| crystal | system | method | remark | result |
|---|---|---|---|---|
| dehydrated a-SiO<sub>2</sub> (strained, exposed Si sites, 1.4 free OH nm⁻²) | N atom (bonded to 2 C and Hf, and to Si of the surface; one of 2 alike) of intact adsorbed HfCp(NMe2)3, adsorbate coverage of 0.69 per nm² | r²SCAN ΔSCF on r²SCAN+rVV10 geometries | its lab check passed, but had no case like this; one small patch, and a learned potential made the glass; the surface is metastable, as it has a lower form; partly dissociated, with a bond stretched by over 18% | N 1s binding energy (referenced to the vacuum level of the adsorbate-free surface, calibrated to one measured line) 404.88 eV |
| β-Si3N4(0001) with 6.0 NH2 and 6.0 NH per nm² | N atom (in C4H14HfN3; bonded to 2 H and Hf; accepting an H bond from N) of the adsorbed product of the step N-Hf(NMe2)3* + NH3 → N-Hf(NH2)(NMe2)2* + HNMe2 (earlier: Hf(NMe2)4 binds at N-H and loses NMe2 as HNMe2), coverage 0.67 per nm² | PBEsol ΔSCF on r²SCAN+rVV10 geometries | its lab check passed, but had no case like this; the product may have lower forms | N 1s binding energy (referenced to the vacuum level of the adsorbate-free surface, calibrated to one measured line) 401.24 eV; N 1s core-level shift with respect to the substrate line 0.69 eV |
| O-terminated TiN(111) (1 ML of O on the sites of the next N layer, with H on one third of the O atoms) | N atom (bonded to O, and to 3 Ti of the surface) of intact adsorbed NO, adsorbate coverage of 1.08 per nm² | PBEsol ΔSCF on r²SCAN+rVV10 geometries | its lab check passed, but had no case like this; an idealized termination; a bond of the surface opens | BE(N 1s) relative to the Fermi edge with single-line experimental calibration 397.77 eV; N 1s core-level shift with respect to the substrate line 0.34 eV |
| AlN(10-10), with one NH2 on each top Al and one H on each top N | surface N atom (bonded to 3 Al, and to Al of the adsorbate; 1.8 Å below the adsorbate-free surface's top heavy atom) beside the adsorbed product of the step N-H* + AlBr3 → N-AlBr2* + HBr, coverage 1.08 per nm² | HSE06 ΔSCF on r²SCAN+rVV10 geometries | its lab check passed, but had no case like this; the product may have lower forms | N 1s binding energy (referenced to the vacuum level of the adsorbate-free surface, calibrated to one measured line) 400.83 eV; N 1s core-level shift with respect to the substrate line -0.11 eV |
| hydroxylated monoclinic HfO2(-111), with 2.3 terminal OH and 2.3 bridging OH per nm² | N atom (bonded to 2 C and Zr; accepting an H bond from O; one of 2 alike) of intact adsorbed ZrCp(NMe2)3, coverage 0.76 per nm² | PBEsol ΔSCF on r²SCAN+rVV10 geometries | its lab check passed, but had no case like this | N 1s binding energy (referenced to the vacuum level of the adsorbate-free surface, calibrated to one measured line) 403.27 eV |